{"formula": "TaRu2Rh", "sg": "P4/mmm", "xc": "DFT (r2SCAN)", "density of states within about 0.4 eV of the Fermi energy [states/eV per atom]": 0.903}
{"formula": "Pt₅Ag₃Ta", "sg": "Imm2", "xc": "PET-OMAD-S (machine-learned potential)", "remark": "doubtful: the cell and its end members may not have kept one structure", "TaPt₈–TaAg₈ mixing energy (I4/mmm endmembers as reference) [meV atom⁻¹]": -8.433}
{"formula": "PbGe₂Br₆", "sg": "C2/m", "case": "sheet, 2 layers", "xc": "rVV10", "calculated electronic band gap [eV]": 2.25}
{"formula": "AgLa₂P₂O", "sg": "C2/m", "xc": "DFT (PBEsol)", "formation energy [eV per atom]": -1.73}
{"formula": "Sn₂Si₅C₆Ge", "sg": "Cm", "case": "Ga_Si center (site 2 of 5), 20% Ga", "xc": "r2SCAN+rVV10+SOC", "density of states within about 0.4 eV of the Fermi energy [states/eV per atom]": 0.150}
{"formula": "CdInSbSe", "sg": "R3m", "case": "Ga substituting for Cd, 1 in 7", "xc": "DFT (r2SCAN)", "calculated largest energy gap near the Fermi level [eV]": 0.278, "calculated energy separation between the highest filled and lowest empty states [eV]": 0.000}
{"formula": "Au₂ScMg (110)", "sg": "Fm3̄m", "case": "14.0 Å film", "xc": "DFT-LDA", "density of states within about 0.2 eV of the Fermi energy [states/eV per atom]": 0.588}
{"formula": "Bi₂Sb₄Se₃Te₆", "sg": "P1", "xc": "r2SCAN+D3(BJ)", "lattice constant a [Å]": 4.227, "b lattice parameter [Å]": 10.51, "lattice constant c [Å]": 11.21}
{"formula": "Zn₄MgS₃Te₂", "sg": "R3m", "xc": "hybrid DFT (HSE06)", "average volume per atom [Å3/atom]": 24.1}
{"formula": "AuPd₂Cr", "sg": "P4/mmm", "case": "Pt_Au center, 1 in 8", "xc": "AM05", "density of states within about 0.4 eV of the Fermi energy [states/eV per atom]": 1.040, "spin polarisation in the vicinity of the Fermi level [%]": 66.60, "cell spin magnetic moment [μ_B]": 25.68, "maximum site-projected spin moment [μ_B]": 3.172}
{"formula": "Fe4Co4Pt", "sg": "Imm2", "xc": "DFT (PBEsol)", "remark": "doubtful: the cell and its end members may not have kept one structure", "Co₈Pt–Fe₈Pt mixing energy (I4/mmm endmembers as reference) [meV atom⁻¹]": 20.73}
{"formula": "YScAl4", "sg": "F-43m", "case": "Mg substituting for Sc, 1 in 8", "xc": "vdW-DF3-opt1", "remark": "doubtful: it includes the strain energy of another functional's geometry", "substitutional energy [eV]": 1.39}
{"formula": "AlGa₃In₃Sb₇", "sg": "Cm", "case": "Inᵢ⁰ center, 42-atom cell, from the pure elements", "xc": "PET-OMAD-S (machine-learned potential)", "E_f [eV]": 1.10}
{"formula": "AuKRbSb", "sg": "P2₁/m", "case": "V_Rb⁰ center, 32-atom cell, from the pure elements", "xc": "DFT (PBEsol)", "E_f [eV]": 1.39}
{"formula": "ZnLaMg₂P₃", "sg": "P6₃/mmc", "case": "As_P center (3-fold site), 1 in 18", "xc": "r2SCAN-L", "calculated largest energy gap near the Fermi level [eV]": 0.815, "calculated energy separation between the highest filled and lowest empty states [eV]": 0.815}
{"formula": "Cd₂SSe", "sg": "P4̄m2", "xc": "DFT (r2SCAN)", "lattice constant a [Å]": 4.251, "lattice constant c [Å]": 11.98}
{"formula": "ilmenite-type ZnSiO3", "sg": "R-3", "case": "Se substituting for Zn, 1 in 8", "xc": "DFT (r2SCAN)", "calculated largest energy gap near the Fermi level [eV]": 2.589, "calculated energy separation between the highest filled and lowest empty states [eV]": 2.589}
{"formula": "Al₃Sc₉N₂", "sg": "P3̄m1", "case": "V_N⁰ center, 28-atom cell, from the pure elements", "xc": "r2SCAN+rVV10", "remark": "doubtful: it includes the strain energy of another functional's geometry", "E_f [eV]": 5.10}
{"formula": "NiKCsC₄N₄", "sg": "C2/c", "case": "V_K⁰ center, 44-atom cell, from the pure elements", "xc": "TM", "remark": "doubtful: it includes the strain energy of another functional's geometry", "E_f [eV]": 4.57}
{"formula": "FeIn2S4", "sg": "I-42m", "case": "(101) surface, 9.9 Å film", "xc": "hybrid DFT (HSE06)", "remark": "doubtful", "conduction band minimum below the vacuum level [eV]": 4.67}
{"formula": "SnGe₂Si₁₃", "sg": "P4̄2m", "case": "In_Ge center (site 1 of 2), 1 in 4", "xc": "DFT (r2SCAN)", "remark": "doubtful", "cell spin magnetic moment [μ_B]": 0.260, "maximum site-projected spin moment [μ_B]": 0.025}
{"formula": "AlAgY", "sg": "P6̄m2", "xc": "DFT (r2SCAN)", "formation energy [eV per atom]": -0.46}
{"formula": "NiHfSc (001)", "sg": "Pnma", "case": "3.8 Å film", "xc": "hybrid DFT (HSE06)", "calculated electronic band gap [eV]": 0.00}
{"formula": "NiMgSi (010)", "sg": "Pnma", "case": "9.9 Å film", "xc": "MACE-MPA-0 (machine-learned potential)", "specific surface energy [J/m2]": 1.28}